First-principles data

compound  symmetry  system  method  electronic DOS in a window of about ±0.4 eV centered on the Fermi energy [states/eV per atom]
trigonal Al$_{2}$Ge$_{2}$La  P$\bar{3}$m1  point defect $\mathrm{Ba_{La}}$, 1 in 6  PBE  0.342